Calculated properties

With DFT-PBEsol, we obtain for hcp Re(11-20) (9.7 Å thick) a density of states within about 0.2 eV of the Fermi level of 0.706 states/eV per atom.

With DFT-PBEsol, we obtain for TiIn (P-6m2) a density of states within about 0.2 eV of the Fermi level of 1.309 states/eV per atom, a mean Fermi velocity of 2.645 10⁵ m/s, a spin polarisation near the Fermi level of -29.28 % and a largest spin moment on one atom of 0.314 μB.